rev-vdW-DF2 gives the band of the wag of BH2 bonded to Si (one mode per cell) at the reacting site after the step BH3(g) → BH2* + H* (at two neighbouring top atoms (bare Si and bare Si)) on otherwise H-covered Si(111) (1.2 nm² cell) (remark: not checked against measurements; the product may have lower forms) an infrared intensity (per cell, field normal to the surface) of 2.8 km/mol.
r2SCAN-D4//ωB97X-D3(BJ) (ωB97X-V for some structures) predicts that the reactant complex of the gas-phase ligand exchange Mo(N(CH3)2)4 + Al(CH3)3 → Mo(N(CH3)2)3(CH3) + Al(N(CH3)2)(CH3)2 (singlet) (remark: not checked against measurements; spin-contaminated) has an enthalpy at 298 K relative to the separated reactants of -95.6 kJ/mol.
RPBE on rescaled r2SCAN geometries gives cleavage through a sheet of interstitial H in the (100) plane of Cu in Fm-3m (3.92 H per nm² or 1 per 4 primitive cells of the plane, neutral cell, cut between atomic planes 1.79 Å apart) (remark: not checked against measurements) a relaxed work of separation (both faces together) of 2.16 J/m².
hybrid DFT (HSE06) predicts that an O vacancy near the o-Hf₀.₅Zr₀.₅O₂(100)/a-Al₂O₃ interface (d = 3.9 Å from interface 2 into a-Al₂O₃, local coordination 3 × Al) (remark: one site in one model) has a net spin moment (charge state +2) of 0.00 μB and a shortest distance across the vacancy, Al-Al (charge state +2) of 3.09 Å.
DD-r2SCAN gives As_In in zinc blende indium phosphide (net spin moment: 0 μB for charge +2, 1 μB for charge +1) (remark: such barriers missed their lab check, and real ones can be far lower) a Marcus capture barrier (electron capture at charge +2) of 0.35 eV, a classical capture barrier from the configuration-coordinate curves (hole capture at charge +1) of 0.12 eV and a Marcus capture barrier (hole capture at charge +1) of 0.10 eV.
DFT (r2SCAN) gives an extra Ge atom in amorphous TiO2 (charge +4, mean over cells' lowest sites) (remark: a learned potential made the glass) a Bader charge of Ge of 2.56 e and a net spin moment of 0.0 μB.
BEEF-vdW on rescaled rev-vdW-DF2 geometries gives Ru in place of one Ti atom 3.1 Å below the Si/Ti-terminated TiSi(210) surface (axes b < c < a) (remark: the same calculation in rev-vdW-DF2 missed its lab check on pure metals) a substitution energy (Ru taken from solid Ru, Ti returned to solid Ti) of 1.18 eV and a segregation energy (from the like site 5.1 Å deep, negative if this site is favored) of -0.06 eV.
r2SCAN on r2SCAN+rVV10 geometries gives a surface Hf atom (bonded to 4 F and 4 O; 2.2 Å below the adsorbate-free surface's top heavy atom) beside intact adsorbed H2S on fluorinated monoclinic HfO2(-111), with 18.3 F per nm² (coverage 0.76 per nm²) (remark: the surface is metastable, as it has a lower form; a bond of the surface opens) a Bader charge of Hf (ground state) of 2.73 e and a Bader charge of Hf (with the core hole, counting its charge) of 2.92 e.